{"compound": "CdHgSTe", "space_group": "R3m", "system": "(11-20) surface plane, thickness t = 6.7 Å", "method": "r²SCAN", "conduction band minimum below the vacuum level [eV]": 4.00}
{"compound": "geikielite (magnesium titanium trioxide)", "space_group": "R-3", "system": "(11-20) surface plane, thickness t = 7.6 Å", "method": "LDA+U", "conduction band minimum below the vacuum level [eV]": 3.83}
{"compound": "CdHgTe3Zn", "system": "film with its surfaces parallel to the (010) planes, approximately 9 Å in thickness, {100}-oriented with respect to the parent tetragonal axes", "method": "GGA-PBE", "conduction band minimum below the vacuum level [eV]": 4.05}
{"compound": "cubic scandium(III) nitride", "system": "(001) surface plane, thickness t = 6.7 Å", "method": "GGA-PBEsol", "conduction band minimum below the vacuum level [eV]": 3.48}
{"compound": "Mg4InSb", "space_group": "R-3m", "system": "(11-20) surface, 4.8 Å film", "method": "GGA-PBEsol", "conduction band minimum below the vacuum level [eV]": 3.35}
{"compound": "ordered Sc0.5Al0.5N", "space_group": "P3m1", "system": "(11-20) surface plane, thickness t = 10.0 Å", "method": "HSE", "conduction band minimum below the vacuum level [eV]": 1.77}
{"compound": "CuPt-ordered InAs0.5Sb0.5", "system": "(11-20) surface plane, thickness t = 4.5 Å", "method": "GGA-PBEsol", "conduction band minimum below the vacuum level [eV]": 3.71}
{"compound": "galena (PbS)", "space_group": "Fm-3m", "system": "(001) surface, 12.0 Å film", "method": "GGA-PBE", "conduction band minimum below the vacuum level [eV]": 3.14, "expt.": "PbS (Fm-3m): electron affinity 4.6 eV (300 K)"}
{"compound": "BrClHf2N2", "space_group": "R3m", "system": "freestanding sheet, layer count 2", "method": "GGA-PBE", "remark": "doubtful", "conduction band minimum below the vacuum level [eV]": 4.20}
{"compound": "ordered Sn0.5Si0.5O2", "space_group": "P-421m", "system": "(100) surface plane, thickness t = 9.1 Å", "method": "RPBE", "conduction band minimum below the vacuum level [eV]": 5.32}
{"compound": "orthorhombic lanthanum scandium oxide", "space_group": "Pnma", "system": "(001) surface plane, thickness t = 11.3 Å", "method": "GGA-PBEsol", "conduction band minimum below the vacuum level [eV]": 1.94}
{"compound": "Ta2O5 (ditantalum pentoxide)", "space_group": "Cmmm", "system": "(010) surface plane, thickness t = 6.5 Å", "method": "HSE06@PBE", "conduction band minimum below the vacuum level [eV]": 3.04, "expt.": "Ta2O5 (phase not stated): electron affinity 3.2 eV"}
{"compound": "PbSe2Sn", "space_group": "R-3m", "system": "(11-20) surface plane, thickness t = 4.3 Å", "method": "GGA-PBE", "conduction band minimum below the vacuum level [eV]": 3.41}
{"compound": "wurtzite cadmium(II) telluride", "system": "(11-20) surface plane, thickness t = 11.5 Å", "method": "SCAN", "conduction band minimum below the vacuum level [eV]": 3.83, "expt.": "CdTe (zinc blende, F-43m): electron affinity 4.3 eV"}
{"compound": "zinc-blende indium monoantimonide", "space_group": "F-43m", "system": "(110) surface plane, thickness t = 9.1 Å", "method": "r²SCAN", "conduction band minimum below the vacuum level [eV]": 3.79, "expt.": "electron affinity 4.59 eV (single crystal, (110) face, photoelectric threshold minus gap)"}
{"compound": "ZnCl2 (zinc(II) chloride)", "space_group": "R-3m", "system": "freestanding sheet, layer count 2", "method": "PBE+D3(BJ)", "conduction band minimum below the vacuum level [eV]": 3.41}
{"compound": "6H-CdI2", "space_group": "P-3m1", "system": "sheet, 1 layer", "method": "r2SCAN+rVV10", "conduction band minimum below the vacuum level [eV]": 3.75}
{"compound": "MgZnO2", "space_group": "Pmn21", "system": "(100) surface, 9.8 Å film", "method": "GGA-PBE", "conduction band minimum below the vacuum level [eV]": 3.56}
{"compound": "ordered Ge0.5Sn0.5O2", "space_group": "Cmmm", "system": "(010) surface plane, thickness t = 10.0 Å", "method": "GGA-PBEsol", "conduction band minimum below the vacuum level [eV]": 6.44}
{"compound": "ordered W0.5Mo0.5Te2", "system": "freestanding sheet", "method": "GGA-PBEsol", "conduction band minimum below the vacuum level [eV]": 3.67}
{"compound": "beta-trisilicon tetranitride", "space_group": "P63/m", "system": "(0001) surface plane, thickness t = 7.3 Å", "method": "PBEsol+D3(BJ)", "conduction band minimum below the vacuum level [eV]": 3.98, "expt.": "Si3N4 (amorphous): electron affinity 2.1 eV"}
{"compound": "AlAsIn2P2", "space_group": "P3m1", "system": "(11-20) surface plane, thickness t = 8.3 Å", "method": "GGA-PBE", "conduction band minimum below the vacuum level [eV]": 3.90}
{"compound": "HgZnTe2", "space_group": "P3m1", "system": "(11-20) surface, 4.5 Å film", "method": "GGA-PBE", "conduction band minimum below the vacuum level [eV]": 3.46}
{"compound": "BiSbSeTe2", "space_group": "R3m", "system": "sheet, 3 layers", "method": "HSE", "remark": "doubtful", "conduction band minimum below the vacuum level [eV]": 4.08}
{"compound": "In2SbI", "space_group": "P63mc", "system": "sheet, 1 layer", "method": "r²SCAN", "remark": "doubtful", "conduction band minimum below the vacuum level [eV]": 3.74}
{"compound": "BrGe2P", "space_group": "Pmn21", "system": "freestanding sheet, 1-layer-thick film", "method": "rev-vdW-DF2", "conduction band minimum below the vacuum level [eV]": 4.46}
{"compound": "ordered Mg0.25Zn0.75S", "space_group": "Pmn21", "system": "(100) surface plane, thickness t = 5.7 Å", "method": "GGA-PBEsol", "conduction band minimum below the vacuum level [eV]": 3.28}
{"compound": "InGa2PAs2", "space_group": "P3m1", "system": "(11-20) surface, 10.3 Å film", "method": "RPBE", "conduction band minimum below the vacuum level [eV]": 3.89}
{"compound": "GeN4SiSn", "space_group": "P21/m", "system": "(100) surface plane, thickness t = 14.2 Å", "method": "HSE06+D3(BJ)", "conduction band minimum below the vacuum level [eV]": 5.01}
{"compound": "MgSiO3 (magnesium metasilicate)", "space_group": "C2/m", "system": "(001) surface plane, thickness t = 11.0 Å", "method": "GGA-PBEsol", "conduction band minimum below the vacuum level [eV]": 3.45}
{"compound": "Bi2Se3 (dibismuth triselenide)", "space_group": "Pnma", "system": "(100) surface plane, thickness t = 17.5 Å", "method": "LDA", "conduction band minimum below the vacuum level [eV]": 4.58}
{"compound": "Al2GaLi3O6", "space_group": "C2/m", "system": "(010) surface plane, thickness t = 8.5 Å", "method": "HSE06@PBE", "conduction band minimum below the vacuum level [eV]": 2.30}